DFT results

At the GGA-PBE level, the point defect O_P (next to 2 Al and 2 Ga) in AlGa2P2As (Imm2, no. 44) (1 in 10) (remark: doubtful: the moment doesn't fit the electron count, so bands are partly filled on this k-mesh) shows a computed largest spacing between adjacent energy levels near the Fermi level of 0.647 eV and a computed energy gap between occupied and unoccupied states of 0.000 eV.
According to r²SCAN+rVV10, the point defect Sc_Mo in MoTaTe4 (molybdenum tantalum telluride) (P-6m2, no. 187) (1 in 4) (remark: doubtful: the cells may differ in a second way, such as a distortion that only some of them made, so their differences needn't come from the stated change) has a near-Fermi-level density of states (DOS, window half-width ≈ 0.4 eV) of 0.654 states/eV per atom.